{"formula": "Sn3S2Se4", "sg": "P3m1, No. 156", "xc": "HSE06+D3(BJ)", "remark": "without LO-TO splitting", "top zone-centre optical mode [cm^-1]": 338}
{"formula": "Rb3AgBr2", "sg": "I4/mmm", "case": "on the lattice of Cs3AgBr2", "xc": "PBEsol", "calculated E_gap [eV]": 1.81}
{"formula": "silver aluminum tin telluride (AgAlSnTe4)", "sg": "I-4, No. 82", "xc": "MACE-MPA-0 (machine-learned potential)", "volume [A^3/atom]": 34.7}
{"formula": "YbNi2Si2", "sg": "I4/mmm", "case": "-0.75% biaxial strain in the (100) plane", "xc": "PBEsol", "remark": "without LO-TO splitting", "top zone-centre optical mode [cm^-1]": 405}
{"formula": "yttrium scandium gold oxide (YScAu2O6)", "sg": "P2/m, No. 10", "xc": "r2SCAN", "average Y-site bond length (4 nearest neighbors) [Å]": 2.162}
{"formula": "Pd3CuZn2", "sg": "P4/mmm", "xc": "LDA", "volume [A^3/atom]": 13.0}
{"formula": "beryllium cadmium selenide (BeCdSe2)", "sg": "I-42d, No. 122", "xc": "PBEsol", "volume [A^3/atom]": 21.7}
{"formula": "indium aluminum gallium nitride (InAl2Ga3N6)", "sg": "P1, No. 1", "xc": "LDA", "energy of mixing ΔE_mix (reference states: InGa5N6 and InAl5N6, both in space group P31m) [meV atom⁻¹]": -0.381}
{"formula": "strontium gallium aluminum sulfide (SrGaAlS4)", "sg": "P4/nbm, No. 125", "xc": "PBEsol", "m_e* [m_0]": 0.38}
{"formula": "lead chloride (PbCl4)", "sg": "C2/c, No. 15", "case": "at p = 1.5 GPa", "xc": "HSE06+D3(BJ)", "calculated lowest direct bandgap [eV]": 2.955}
{"formula": "ordered In0.75Ga0.25Se", "sg": "R3m, No. 160", "xc": "LDA", "remark": "doubtful: the gap is so narrow that the bands may be inverted", "m_e* [m_0]": 0.06}
{"formula": "Al2S3", "sg": "Imm2", "xc": "r2SCAN", "volume [A^3/atom]": 21.9}
{"formula": "NbRh2Al3", "sg": "P4/mmm", "case": "-2% biaxial strain in the (001) plane", "xc": "PET-OMat-S (machine-learned potential)", "volume [A^3/atom]": 14.4}
{"formula": "Zr2TiPdSi4", "sg": "Pm", "xc": "PET-OMat-S (machine-learned potential)", "min. optical phonon freq. at Γ (imag. as negative) [cm^-1]": 71.34}
{"formula": "Cd2MgSeTe2", "sg": "P3m1, No. 156", "xc": "EV93", "m_e* [m_0]": 0.15}
{"formula": "CdHgZn4S4Se2", "sg": "Cm, No. 8", "xc": "LDA", "remark": "doubtful", "orientationally averaged effective hole mass (harmonic average) [m_0]": 0.219}
{"formula": "In3Ga4P6As", "sg": "R3m, No. 160", "case": "(0001)-plane biaxial strain: +1.5%", "xc": "r2SCAN", "energy relative to the unstrained structure [meV atom⁻¹]": 5.123, "average in-plane normal stress (+ tensile, − compressive) [GPa]": 2.328}
{"formula": "tin silicide (SnSi5)", "sg": "I-4m2, No. 119", "xc": "GW (G0W0@HSE06)", "calculated E_gap [eV]": 0.96}
{"formula": "ordered GaAl0.5In0.5NAs", "sg": "Pm, No. 6", "xc": "PBEsol", "volume [A^3/atom]": 17.1}
{"formula": "Ge4AsP3", "sg": "I4mm", "case": "at 6 GPa", "xc": "HSEsol", "calculated E_gap [eV]": 0.00}
{"formula": "ordered Sn0.2Si0.8C", "sg": "I-4, No. 82", "xc": "HSE06", "remark": "doubtful: it includes the strain energy of another functional's geometry", "formation enthalpy [eV/atom]": -0.06}
{"formula": "B3 BeTe", "xc": "PBEsol+D3(BJ)", "volume [A^3/atom]": 21.3}
{"formula": "magnesium zirconium oxide (MgZrO3)", "sg": "Imma, No. 74", "xc": "HSE06", "density ρ [g/cm³]": 4.619, "mean nearest-neighbour distance [Å]": 2.035, "unit-cell parameter a [Å]": 5.693, "length of lattice vector b [Å]": 7.862, "c lattice constant [Å]": 5.254, "average Mg-site bond length (5 nearest neighbors) [Å]": 2.138}
{"formula": "Cd4SnSe5", "sg": "I4/mmm", "xc": "PET-MAD-S 1.6 (machine-learned potential)", "volume [A^3/atom]": 23.7}